Within r²SCAN, AlRu in Pm-3m, #221 (pulled along [100] under a steady isostatic pressure of 4 GPa, otherwise free to deform, stress and strain zeroed after pressurization) is found to have a bond length d of the most stretched Ru–Ru pair at a tensile strain of 20% of 3.556 Å.
Within r²SCAN, the (10-12)[1-210] symmetric tilt grain boundary in hcp Ru (pulled along its normal at 0 K with the lateral lattice held, 32-site bicrystal 2.7 Å across at its narrowest with boundaries 13 Å apart, 450 eV cutoff, strain counted from the clean bicrystal's length) is found to have a distance between the Ru-Ru neighbours that the load stretches most (at 0% strain) of 2.94 Å and a centre-to-nearest-nucleus radius of the biggest void at 0% elongation of 1.9 Å.